With r2SCAN meta-GGA, we obtain for Cd diffusion via vacancies in Nb4N3 (space group I4/mmm, No. 139) (substituting for Nb, as a complex with a vacant Nb site) a Bader charge on Cd at the saddle point of 0.56 e, a transition-state cadmium magnetic moment of 0 Bohr magnetons, a defect relaxation volume in the saddle-point configuration of 1.9 Å^3, a d_min(Cd-N) at the TS of 2.33 angstrom and a d_min(Cd-Nb) at the TS of 2.80 angstrom.